With MACE-MPA-0 (machine-learned potential), we obtain for ordered Hf0.5Ti0.5Si in P2_1/m (+3% (100) biaxial strain, out-of-plane dimension fixed) a strain-induced change in total energy of 32.06 meV atom⁻¹ and an average in-plane stress (tensile positive) of 9.818 GPa. With r²SCAN+rVV10, we obtain for AlN6Sc5 in P-6m2 (remark: without LO-TO splitting) a maximum zone-center phonon frequency (no LO-TO splitting) of 795 cm-1. Calculations on Fe3NiB2 in Fmm2 (+3.38% shear strain between [001] and [100]) with DFT (PBEsol) yield a density of states N(E) averaged over approximately E_F ± 0.2 eV of 0.729 states/eV per atom, a spin polarization near the Fermi level of -15.97 %, a maximum atom-resolved spin moment of 1.999 μB, a strain-induced change in total energy of 4.123 meV atom⁻¹ and a τ of 4.447 GPa. With PBE+D3(BJ), we obtain for ordered Mg0.5Cd0.5Te in P-4m2 a lowest optical-branch frequency at the BZ center (negative for an imaginary mode) of 43.04 cm-1. Calculations on AuPdNi2 in I-4m2 with EAM (force field) yield a lowest optical-branch frequency at the BZ center (negative for an imaginary mode) of 125.9 cm-1. With MACE-MPA-0+D3(BJ) (machine-learned potential), we obtain for Ga3LuO6 in Cm a lowest optical-branch frequency at the BZ center (negative for an imaginary mode) of 68.21 cm-1. Calculations on ordered Hf0.25Ti0.75O2 in C2/m (+3.6% shear, axes [001] and [010]) with HSE06 hybrid DFT yield a calculated E_g of 3.4 eV. Calculations on AsSn in Fm-3m (using the SnP cell parameters) with DFT (PBE) yield a calculated E_g of 0.0 eV. With DFT (PBE), we obtain for ordered Mg0.5Zn0.5O in R-3m ([0001] axis strained by +4.5%, remaining dimensions unchanged) (remark: without LO-TO splitting) a maximum zone-center phonon frequency (no LO-TO splitting) of 490 cm-1. Calculations on GeO6Si2 in C2 (biaxially strained by -2% in the (001) plane) with DFT (PBE) (remark: doubtful) yield a harmonic mean of the directional hole effective masses of 3.785 m₀. Calculations on α-quartz BeF2 (biaxially strained by +0.75% in the (0001) plane) with MACE-MPA-0+D3(BJ) (machine-learned potential) (remark: without LO-TO splitting) yield a maximum zone-center phonon frequency (no LO-TO splitting) of 822 cm-1. With DFT (PBEsol), we obtain for CdGa5Li6 in P3m1 a volume per atom of 15 Å3/atom.